{"compound": "CsKScInCl₆", "space_group": "R3, No. 146", "method": "r2SCAN+D3(BJ)", "remark": "doubtful: it includes the strain energy of another functional's geometry", "ΔEf [eV atom⁻¹]": -2.16}
{"compound": "intermetallic LiRh₂In", "space_group": "Fm-3m, No. 225", "method": "HISS", "mean atomic volume [Å³ per atom]": 14.5}